Calculated properties

Calculations on a monoclinic intermetallic In3Ga2Sn2(100) slab [C2/m] (5.1 Å thick film) with DFT (PBEsol) yield a WF of 4.22 eV.
With HSE06 hybrid DFT, we obtain for the (110) surface of La5Se4S [I4/mmm] (6.0 Å film) a WF of 2.58 eV.
With r2SCAN meta-GGA, we obtain for a tetragonal intermetallic Ti5Ru4Al(101) slab [P4/mmm] (12.0 Å thick film) a WF of 3.72 eV.
Calculations on a neutral Te vacancy (next to 2 Ti and 1 Zr) in a sheet of zirconium titanium telluride Zr2TiTe6 (supercell size: 27 atoms) with DFT (PBEsol) yield a WF of 4.72 eV.